Simulation summary

Y<sub>4</sub>P<sub>3</sub>Se (space group I4/mmm), point defect V<sub>P</sub><sup>×</sup> (site 1 of 2), 32-atom cell; DFT-LDA; average DOS within approximately ±0.4 eV of the Fermi level: 0.270 states/eV per atom
Pd<sub>4</sub>AgAu<sub>3</sub>Zn<sub>2</sub> (space group Amm2); DFT (PBEsol); average DOS within approximately ±0.4 eV of the Fermi level: 0.281 states/eV per atom; frequency of the highest optical mode at Γ in the computed cell: 227.3 cm-1; mixing energy relative to Pd<sub>2</sub>Au<sub>2</sub>Zn and Pd<sub>2</sub>Ag<sub>2</sub>Zn in the I4/mmm structure: -10.46 meV/atom
SrCaGaSi (space group Amm2), point defect Na<sub>Ca</sub>, 1 in 7; HSE06 hybrid DFT; average DOS within approximately ±0.4 eV of the Fermi level: 0.289 states/eV per atom
AuAgCu<sub>2</sub> (space group P4/mmm), point defect V<sub>Cu</sub><sup>×</sup>, 32-atom cell; DFT (PBEsol); average DOS within approximately ±0.4 eV of the Fermi level: 0.278 states/eV per atom
Hf<sub>5</sub>Si<sub>3</sub> (space group P6<sub>3</sub>/mcm); r²SCAN-L; average DOS within approximately ±0.4 eV of the Fermi level: 0.487 states/eV per atom
LaAuSi (space group P-6m2), point defect K<sub>La</sub>, 1 in 8; r2SCAN meta-GGA; average DOS within approximately ±0.4 eV of the Fermi level: 0.541 states/eV per atom
Sr<sub>2</sub>Rh<sub>3</sub>AgSb<sub>4</sub> (space group P-4m2); BEEF-vdW; average DOS within approximately ±0.4 eV of the Fermi level: 0.580 states/eV per atom
La2Pd6Zn (space group P-3m1), neutral La vacancy, 27-atom cell; r²SCAN+SOC; average DOS within approximately ±0.4 eV of the Fermi level: 0.346 states/eV per atom
Ag<sub>3</sub>Cu (space group P4/nmm); optPBE-vdW; average DOS within approximately ±0.4 eV of the Fermi level: 0.291 states/eV per atom
ZrNi<sub>5</sub>As (space group P4/mmm), point defect V<sub>As</sub><sup>×</sup>, 28-atom cell; r2SCAN meta-GGA; average DOS within approximately ±0.4 eV of the Fermi level: 0.341 states/eV per atom
Nb2WSi3C6 (space group P3m1), Sn substituting for C (site 1 of 6), 1 in 24; vdW-DF2; average DOS within approximately ±0.4 eV of the Fermi level: 0.340 states/eV per atom
Ir<sub>3</sub>S<sub>8</sub> (space group R-3), point defect As<sub>S</sub> (3-fold site), 1 in 24; HISS (remark: doubtful: the cell isn't fully relaxed); average DOS within approximately ±0.4 eV of the Fermi level: 0.013 states/eV per atom